DFT results

Calculations on tetragonal Os5ZnSi4 [P4/mmm] with DFT-r2SCAN yield a ρ of 14.58 g/cm^3, an E_compound − E_competing phases of 60 meV atom⁻¹, an atomization energy per atom of 6.32 eV/atom and a density of states at the Fermi energy of 0.38 per eV per atom.